Q: What does r2SCAN+rVV10 give for the reaction B-O + H2 → B-H + H-O of one molecule with one B-O bond in Si30B8O72 glass (a borosilicate with cation ratio B:Si = 4:15) (activated complex at one representative 1.36 Å bond, target B linked to 3 O, leaving-group O linked to 1 B and 1 Si at 149° to that bond) (remark: the glass is a bond-switching model)?
A: The Bader charge of the attacked B is 2.36 e, the Bader charge of the leaving O is -1.52 e, the Bader charge of the molecule's attacking H is -0.53 e and the Bader charge of the transferred H is 0.50 e.